Simulation summary

Ga2AuPt3Mg4 [No. 5]
functional: DFT (r2SCAN)
mean distance from Pt to its 10 nearest neighbours: 2.748 Å
mean distance from Au to its 10 nearest neighbours: 2.799 Å